First-principles data

vdW-DF2 predicts that Ta8CuAuAlGa (P422, tetragonal) (remark: doubtful: it includes the strain energy of another functional's geometry) has an energy of mixing from Ta8CuAuGa2 and Ta8CuAuAl2 in the P422 structure of 8.487 meV/atom.